First-principles data

crystal, space group, theory, DOS near EF (about ±0.4 eV) [states/eV per atom], DOS spin polarization near EF [%], maximum local spin moment [μ_B]
Ba2TiRuO6, "Fm-3m, No. 225", AM05, 0.331, -28.00, 1.317